We ran r2SCAN on Ag1 Au6 Zr1 [C2/m] and found that its small-sphere absorption in water over the 400–700 nm range is 13 μm²/μm³ and its small-sphere absorption in water over the 700–1350 nm range is 5.4 μm²/μm³.

We ran r2SCAN+U on Ce1 O4 V1 [I4_1/amd] and found that its O 2p electron count per atom (filled states) is 4.7 and its mean energy of the filled oxygen 2p states measured from the valence band edge is -4.67 eV.

We ran r2SCAN on Ag1 C1 Y2 [P2_1/m] and found that its average Bader volume per Y atom is 15.9 Å³, its average Bader volume per Ag atom is 32.2 Å³ and its average Bader volume per C atom is 20.6 Å³.

When Nb1 Sn2 Ta4 [R-3m] is calculated with r2SCAN, the average net Bader charge per Ta atom is 0.23 e, the average net Bader charge per Nb atom is 0.45 e and the average net Bader charge per Sn atom is -0.69 e.

When Cu1 Mn1 O7 P2 [C2] is calculated with r2SCAN+U, the b-axis electron effective mass is 2.3 mₑ, the conduction-band effective mass at 11° from [101] is 16 mₑ and the conduction-band effective mass at 12° from [10−1] is 50 mₑ.

When At3 Fr2 K1 [P-3m1] is calculated with r2SCAN shifted to the HSE06 gap + spin-orbit coupling, the static refractive index n(0) is 1.84, the electronic part of the relative permittivity (εel) is 3.40, the index of refraction at 589 nm is 1.93, the zero-frequency electronic birefringence Δn(0) is 0.013, the optical anisotropy Δn (589 nm) is 0.017 and the constringence is 12.

When Si1 Te5 Zr4 [C2/m] is calculated with r2SCAN+rVV10, the ΔEf is -1.0 eV/atom.

When Ba1 Mn2 Nd1 O5 [P4/mmm] is calculated with r2SCAN+U, the 450 nm reflectance is 14 %, the 550 nm reflectance is 11 %, the 633 nm reflectance is 8 % and the 650 nm reflectance is 8 %.

We ran r2SCAN on Fe1 In2 Ti6 [Amm2] and found that its mean atomic volume is 18 Å^3/atom.

When Sr2PdGa7 [P-4m2] is calculated with r2SCAN, the interband ε2 averaged over 800–2500 nm is 29.

When K2 Pt1 Te2 [Immm] is calculated with r2SCAN+rVV10 shifted to the HSE06 gap, the na(589 nm) is 3.55, the refractive index along the b axis at 589 nm is 3.06 and the n (E ∥ c, λ = 589 nm) is 2.20.

We ran r2SCAN on SrPt2Ga5 [Immm] and found that its average Bader volume per Sr atom is 18.8 Å³, its average Bader volume per Pt atom is 24.8 Å³ and its average Bader volume per Ga atom is 16.6 Å³.

We ran r2SCAN on Er1 Pt2 Sn1 [P6_3/mmc] and found that its average Bader volume per Er atom is 14.8 Å³, its average Bader volume per Pt atom is 22.9 Å³ and its average Bader volume per Sn atom is 18.7 Å³.

We ran r2SCAN+rVV10 on Cl6 Cs2 Pb1 Sr1 [Fm-3m] and found that its conduction-band density-of-states effective mass is 2.0 mₑ, its conduction band effective density of states Nc at 300 K is 6.9e+19 per cm³, its spacing of the two lowest CBs is 0.31 eV, its effective mass of a hole (m*h) is 1.0 mₑ, its hole density-of-states effective mass is 2.4 mₑ and its Nv at 300 K is 9.3e+19 per cm³.

We ran r2SCAN on Y4InAlO [Cmcm] and found that its mean atomic volume is 25 Å^3/atom.

When AgV2(PO4)3 [R-3c] is calculated with r2SCAN+U, the elastic stiffness constant C11 is 235 GPa, the elastic stiffness constant C12 is 106 GPa, the elastic stiffness constant C13 is 104 GPa, the elastic stiffness constant C33 is 215 GPa, the elastic stiffness constant C44 is 34.0 GPa and the elastic stiffness constant C14 is -3.2 GPa.